Computed values

Crystal; Space group; Case; Method; Remark; Substitution energy [eV]
Hf2TiMoN2; Amm2; O-on-N substitution (next to 4 Hf, 1 Mo and 1 Ti), site fraction 1/8; r2SCAN; -; -1.13
Sn4S5SeTe2; Pm; Cl-on-S substitution (site 5 of 5), site fraction 1/10; r²SCAN+SOC; doubtful: it includes the strain energy of another functional's geometry; -0.49
delafossite YCuO2; R-3m; Au-on-Cu substitution, site fraction 1/7; r2SCAN; -; 0.61
HfZr4TiN6; P4mm; C substituting for N (site 6 of 6), 1 in 24; HSE06; -; 1.30
Zr3GeO8; I-42m; Na-on-Zr substitution (8-fold site), site fraction 1/6; LDA; doubtful: it includes the strain energy of another functional's geometry; 12.42
InGaZnO4; R3m; Co-on-Ga substitution, site fraction 1/4; r2SCAN; doubtful; 2.67
Sc4Zn; I4/mmm; Ga-on-Zn substitution, site fraction 1/5; PBEsol; -; -0.71
Sr3Mg2; P4/mbm; Ca-on-Sr substitution (4-fold site), site fraction 1/18; PET-OMat-S (machine-learned potential); -; 0.03
Cs3LaI6; P42/m; K substituting for Cs (next to 2 Cs and 8 I), 1 in 12; PBEsol; -; 0.32
rock-salt NbC; -; W-on-Nb substitution, site fraction 1/16; HSE06; doubtful; 1.74
Mg6GaSn; P4/mmm; As-on-Sn substitution, site fraction 1/8; PET-OMat-S (machine-learned potential); -; -0.37
Ti; P6/mmm; Bi substituting for Ti (11-fold site), 1 in 36; r2SCAN; -; 0.26
Ta2CN; P-6m2; P-on-C substitution, site fraction 1/8; PBEsol; -; 0.35
MgNiAu6; P4/mmm; Ca substituting for Mg, 1 in 4; PET-OMat-S (machine-learned potential); -; -0.23
TaV2Ge6; C222; Mo-on-vanadium substitution, site fraction 1/8; r2SCAN; -; 0.21
Sc4AlN5; I4/m; Cd substituting for Sc, 1 in 12; PET-MAD-S 1.6 (machine-learned potential); -; 5.98
pyrite-type PbO2; -; Se-on-O substitution, site fraction 1/16; MS1; doubtful: it includes the strain energy of another functional's geometry; 3.01
CoNiB; Fdd2; Al-on-Co substitution, site fraction 1/8; r²SCAN+rVV10; doubtful: it includes the strain energy of another functional's geometry; -0.24
Pb2Sn4Se5Te; P3m1; Au-on-Sn substitution (site 2 of 4), site fraction 1/12; r2SCAN; doubtful: the cells may differ in a second way, such as a distortion that only some of them made, so their differences needn't come from the stated change; 1.15
gahnite (ZnAl2O4); -; Sc-on-Al substitution, site fraction 1/16; PBEsol; -; -0.51
wurtzite-derived ZnTiN2; -; vanadium-on-Ti substitution, site fraction 1/8; mBEEF; doubtful: it includes the strain energy of another functional's geometry; 1.91
MgTiF6; Fm-3m; Cu-on-Mg substitution, site fraction 1/8; PET-OMat-S+D3(BJ) (machine-learned potential); -; 6.88
FePdNi6; P-6m2; Pt-on-Ni substitution (site 1 of 2), site fraction 1/18; optB88-vdW; doubtful: it includes the strain energy of another functional's geometry; -0.19
Hf2MnRh; P4/mmm; Fe-on-Mn substitution, site fraction 1/8; r2SCAN; -; 0.03
La2BiO2; I4/mmm; Se-on-O substitution, site fraction 1/10; r2SCAN; doubtful; 5.34
Cu3NiTe4; P-43m; Se-on-Te substitution, site fraction 1/16; HSE06; doubtful: the cells may differ in a second way, such as a distortion that only some of them made, so their differences needn't come from the stated change; -0.63
Y4RhAl; F-43m; Ag substituting for Rh, 1 in 4; PET-OMat-S (machine-learned potential); -; 1.58
La2Au3ZnGa4; P-4m2; Ge-on-Ga substitution (site 1 of 3), site fraction 1/16; r2SCAN; -; 0.34
Ti3Mo13; Amm2; Nb-on-Mo substitution (site 6 of 7), site fraction 1/26; optB88-vdW; doubtful: it includes the strain energy of another functional's geometry; 0.03
W3MoS5Te3; Pm; As-on-S substitution (site 4 of 5), site fraction 1/10; LDA; doubtful: it includes the strain energy of another functional's geometry; 1.95
MoSSe; -; P substituting for S in a sheet, 1 in 12; PET-OMat-S (machine-learned potential); -; 1.27
Ga5N4As; R3m; P-on-N substitution (site 2 of 4), site fraction 1/16; r²SCAN+SOC; -; 1.31